Computed values

A freestanding sheet of Ga2Ag2SeSTe2 was studied in GGA-PBE, where its mean distance to the nearest neighbour equals 2.570 Å, its height between the outermost atoms equals 3.982 Å, its lattice constant a equals 3.670 Å, its lattice constant b equals 8.040 Å and its mean distance from the Ag site to its 4 nearest neighbours equals 2.735 Å.
ordered Ge0.5Si0.5O2 (P21, #4) (ε_[001] = -0.8%, uniaxial) was studied in GGA-PBEsol (remark: doubtful), where its mean distance to the nearest neighbour equals 1.666 Å.
Ta2LiRbO6 (Amm2, #38) ((001) in-plane biaxial strain of -3%, no out-of-plane cell relaxation) was studied in GGA-PBE, where its mean distance to the nearest neighbour equals 1.997 Å, its shortest distance from Li to its first shell of neighbours equals 1.931 Å and its longest distance from Li to its first shell of neighbours equals 1.931 Å.
CsCl-type PdLi (Pm-3m) (+2% biaxial strain in the (001) plane, other dimensions held) was studied in GGA-PBEsol, where its mean distance to the nearest neighbour equals 2.592 Å, its shortest distance from Li to its first shell of neighbours equals 2.592 Å and its longest distance from Li to its first shell of neighbours equals 2.592 Å.
Within GGA-PBEsol, TaScMg2 (Pmm2, #25) ((001) in-plane biaxial strain of +2%, no out-of-plane cell relaxation) is found to have a mean distance to the nearest neighbour of 2.946 Å, a shortest distance from Ta to its first shell of neighbours of 2.959 Å and a longest distance from Ta to its first shell of neighbours of 3.201 Å.
Within GGA-PBE, AuCs (Pm-3m, #221) (constrained to the RbAu lattice) is found to have a mean distance to the nearest neighbour of 3.632 Å and a mean distance from the Cs site to its 8 nearest neighbours of 3.632 Å.
ordered Ga0.5Al0.5Sb (R3m, #160) (under +3.38% shear between [1-100] and [11-20]) was studied in GGA-PBEsol, where its mean distance to the nearest neighbour equals 2.643 Å, its shortest distance from Sb to its first shell of neighbours equals 2.640 Å and its longest distance from Sb to its first shell of neighbours equals 2.671 Å.
LuLaCO (R3m, #160) (+3% axial strain along [0001] at fixed cross-section) was studied in GGA-PBEsol, where its mean distance to the nearest neighbour equals 2.449 Å, its shortest distance from C to its first shell of neighbours equals 2.494 Å and its longest distance from C to its first shell of neighbours equals 2.514 Å.
WHfO4 (Pmn21, #31) ((001) in-plane biaxial strain of +2.4%, no out-of-plane cell relaxation) was studied in GGA-PBE, where its mean distance to the nearest neighbour equals 2.047 Å, its shortest distance from Hf to its first shell of neighbours equals 2.076 Å and its longest distance from Hf to its first shell of neighbours equals 2.187 Å.
Pt2NbSe6 (P-3m1, #164) (under +5.4% shear between [1-100] and [0001]) was studied in rev-vdW-DF2, where its mean distance to the nearest neighbour equals 2.556 Å, its shortest distance from Pt to its first shell of neighbours equals 2.509 Å and its longest distance from Pt to its first shell of neighbours equals 2.523 Å.
Within r2SCAN meta-GGA, Mo4W3Al (P2, #3) (under +1.2% shear between [010] and [100]) is found to have a mean distance to the nearest neighbour of 2.698 Å, a shortest distance from W to its first shell of neighbours of 2.687 Å and a longest distance from W to its first shell of neighbours of 2.760 Å.
Sn2ZrPb3O9 (P4/mmm, #123) (constrained to the Pb3ZrTi2O9 lattice) was studied in r2SCAN meta-GGA, where its mean distance to the nearest neighbour equals 2.165 Å and its mean distance from the Sn site to its 6 nearest neighbours equals 2.004 Å.
Within PBE+D3(BJ), HfSSe (C2/m, #12) (under +3.6% shear between [010] and [100]) is found to have a mean distance to the nearest neighbour of 2.581 Å, a shortest distance from Hf to its first shell of neighbours of 2.543 Å and a longest distance from Hf to its first shell of neighbours of 2.666 Å.
Within GGA-PBEsol, AlN (+1% axial strain along [0001] at fixed cross-section) is found to have a mean distance to the nearest neighbour of 1.896 Å, a shortest distance from Al to its first shell of neighbours of 1.896 Å and a longest distance from Al to its first shell of neighbours of 1.913 Å.
PbNbCSn (P3m1, #156) (under 1 GPa) was studied in GGA-PBE, where its mean distance to the nearest neighbour equals 2.319 Å.
Within rev-vdW-DF2, MoSeTe (P-3m1) (+1.5% biaxial strain in the (0001) plane, other dimensions held) is found to have a mean distance to the nearest neighbour of 2.619 Å, a shortest distance from Mo to its first shell of neighbours of 2.563 Å and a longest distance from Mo to its first shell of neighbours of 2.730 Å.
Within PBE+D3(BJ), SnCdO2 (P4mm, #99) (constrained to the ZnSnO2 lattice) is found to have a mean distance to the nearest neighbour of 2.199 Å and a mean distance from the Cd site to its 4 nearest neighbours of 2.243 Å.
Within GGA-PBEsol, Pb2ZrHfO6 (P4/mmm) (on the lattice of Pb2ZrTiO6) is found to have a mean distance to the nearest neighbour of 2.180 Å and a mean distance from the Hf site to its 6 nearest neighbours of 2.016 Å.
Within GGA-PBEsol, Ni6BSi2 (P-62m) (+1.6% uniaxial strain along [0001], other dimensions held) is found to have a mean distance to the nearest neighbour of 2.222 Å, a shortest distance from Ni to its first shell of neighbours of 2.060 Å and a longest distance from Ni to its first shell of neighbours of 2.849 Å.
HgF2 (Fm-3m, #225) (constrained to the CdF2 lattice) was studied in GGA-PBE, where its mean distance to the nearest neighbour equals 2.377 Å and its mean distance from the Hg site to its 8 nearest neighbours equals 2.377 Å.
A sheet of PdBr2 (on the lattice of NiBr2) was studied in GGA-PBEsol, where its mean distance to the nearest neighbour equals 2.590 Å, its height between the outermost atoms equals 3.082 Å and its mean distance from the Pd site to its 6 nearest neighbours equals 2.590 Å.
Co7Fe9 (Pm-3m, #221) (-2.4% axial strain along [110] at fixed cross-section) was studied in GGA-PBE, where its mean distance to the nearest neighbour equals 2.423 Å, its shortest distance from Fe to its first shell of neighbours equals 2.423 Å and its longest distance from Fe to its first shell of neighbours equals 2.464 Å.
Within GGA-PBEsol, SnSi3 (R3m) (on the lattice of GeSi3) is found to have a mean distance to the nearest neighbour of 2.319 Å and a mean distance from the Sn site to its 4 nearest neighbours of 2.450 Å.
β-Zr2N2S (under +0.75% shear between [1-100] and [11-20]) was studied in DFT-LDA, where its mean distance to the nearest neighbour equals 2.238 Å, its shortest distance from N to its first shell of neighbours equals 2.106 Å and its longest distance from N to its first shell of neighbours equals 2.161 Å.